Computed values

We ran HSE on Mg_{Zr}-Cl_{O} in monoclinic ZrO2 (P2_1/c, #14) (charge -2, spin 1/2, on the O site with 3 Zr at a mean 2.09 Å, about C1 symmetry, nucleus: Cl with 1 Mg at 2.35 Å and 2 Zr at 2.48 to 2.53 Å, part of the defect, 2.48 Å from the atom with the most spin) and found that its eQV_zz/h for ³⁵Cl is 9.87 MHz, its nuclear quadrupole coupling asymmetry η is 0.52, its net spin within the atom's Voronoi cell is 0.011 electrons, its p contribution to the site's PAW-sphere spin magnetisation is -0.001 electrons and its atomic d spin population ρd (PAW sphere) is 0.002 electrons.
We ran DD-PBE0 on HSE06 geometries on Mg_{Al}-Cl_{O} in alpha-Al2O3 (R-3c, #167) (charge +1, spin 1/2, about C1 symmetry, nucleus: Cl with 3 Al at 2.13 to 2.26 Å and 1 Mg at 2.32 Å, part of the defect, 2.75 Å from the atom with the most spin) (remark: this charge is never the stable one) and found that its eQV_zz/h for ³⁵Cl is 14.6 MHz and its net spin within the atom's Voronoi cell is 0.005 electrons.
When a Cl_{i} center in Si (charge 0, spin 1/2, about C2 symmetry, nucleus: Cl with 2 Si at 2.17 Å, part of the defect, 2.17 Å from the atom with the most spin) is calculated with r2SCAN on HSE06 geometries (remark: the cell is far too small for this state; sensitive to the k-mesh), the eQV_zz/h for ³⁵Cl is -34.6 MHz and the net spin within the atom's Voronoi cell is 0.005 electrons.
When Cl_{C}-Be_{Si} in 4H-SiC (P6_3mc, #186) (4H polytype, charge 0, spin 1/2, on the hexagonal site of C and the quasi-cubic site of Si, about C1 symmetry, nucleus: Cl with 3 Si at 2.21 to 2.50 Å and 1 Be at 2.23 Å, part of the defect, 2.5 Å from the atom with the most spin) is calculated with HSE (remark: the sign means little, as η is near 1), the eQV_zz/h for ³⁵Cl is 17.3 MHz and the nuclear quadrupole coupling asymmetry η is 0.93.